Computed values

ωB97M-V/SMD//B3LYP-D4 predicts that the SiH(SiH₃)₂-H + H₂O₂ reaction (aqueous Si-H oxidation, cluster model of Si) (4 further explicit waters, etchant at 1 mol/L, multistep oxidation) (remark: this method missed its lab check; in ωB97M-V/SMD it lies below a neighboring minimum, so is no barrier from that side) has a G_rel of the 1st TS (Si–O formation with 2-fold H transfer, 25 °C, separated reactants as reference) of 96.1 kJ mol⁻¹.

RPBE//r2SCAN+rVV10 gives the reaction GaCl3(g) → GaCl2* + Cl* (dissociative adsorption; GaCl2 goes to the As atom and Cl to the Al atom) at two bonded surface atoms (bare Al and bare As) on bare AlAs (110) surface (1.36 nm² cell) (remark: r2SCAN+rVV10 missed its lab check on barriers; the saddle may be that of another motion) a forward barrier from the adsorbed state of 0.43 eV and an E(TS) − E(separated reactants) of -1.01 eV.

DFT (PBEsol) gives one Au adatom at the A step of Ir(111), the step with a square microfacet an E_step − E_terrace (adatom at the lower step edge) of -0.913 eV.

hybrid DFT (HSE06) gives Zn-site Li next to Zn on the Ga site in InGaZnO₄ in P2/m (Ga and Zn ordered in rows, charge -1, spin 1/2, about C1 symmetry, nucleus: O with 2 Ga at 1.85 to 1.90 Å and 1 Zn at 1.99 Å, 2.83 Å from the atom with the most spin) a smallest-magnitude principal value of the ¹⁷O hyperfine tensor of 0.37 MHz, an oxygen-17 hyperfine interaction tensor eigenvalue with the middle absolute value of 0.80 MHz, a largest-magnitude principal value of the ¹⁷O hyperfine tensor of -14.7 MHz and a core contribution to the ¹⁷O Fermi contact term of 3.88 MHz.

r2SCAN+rVV10 gives a single chlorine atom on an unsupported h-BN monolayer missing one nitrogen atom (the relaxed defect's two sides differ, and one is called the upper) (remark: barely checked against measurements) a binding energy at the most stable site (relative to the free atom, positive if bound) of 4.61 eV, a deepest-site energy with respect to half a Cl₂ molecule of -3.32 eV and an energy relative to an adatom on the pristine sheet, at its deepest site of -3.98 eV.

ωB97M-V//ωB97X-D3(BJ) gives the gas-phase reaction Ru(C2H5)Cp(CO)2 + Si(OH)(OSiH3)3 → Ru(C2H5)(OH)(CO)2 + Si(OSiH3)3(cyclo[CHCHCHCHCH]) (second reactant: a molecular model of a lone silanol; surface modeled: silica) (remark: not checked against measurements) a Δ_rH(298 K) of 273.5 kJ mol⁻¹, a Δ_rG(100 °C, 1 bar) of 274.7 kJ mol⁻¹, a Δ_rG(200 °C, 1 bar) of 274.3 kJ mol⁻¹, a Δ_rG(300 °C, 1 bar) of 273.8 kJ mol⁻¹ and a Δ_rG(400 °C, 1 bar) of 273.1 kJ mol⁻¹.

PBEsol ΔSCF on r2SCAN+rVV10 geometries predicts that a C atom (in C8H13Pt; bonded to 3 H and Pt; one of 2 alike) of reacted Pt(MeCp)Me3 (split into C8H13Pt (on Ga and N) and CH3 (on Ga)) on bare GaN(10-10) (coverage 1.01 per nm²) (remark: not checked against measurements; other products may be lower) has a core-level C 1s binding-energy shift (relative to C bonded to 3 H and Pt in gaseous Pt(MeCp)Me3) of -0.42 eV.

HSE06 on r2SCAN geometries predicts that cubic BN (F-43m) with C at 3.12% of the N positions and a dopant density of 2.7 × 10²¹ /cm³ (periodic array of neutral dopants, at the undoped r2SCAN lattice, site symmetry -43m, no spin-orbit coupling) (remark: not checked against measurements; another form is close in energy, and other methods may prefer it) has an energy of the lowest VBM-derived level in the doped crystal relative to the undoped VBM of -0.994 eV, a spectral weight of the lowest sublevel of the split valence band edge of 16 %, a dopant-induced energy shift of the second-lowest-lying state split from the valence-band edge of 0.461 eV and a share of the valence-band-edge spectral weight in the second-lowest split level of 83 %.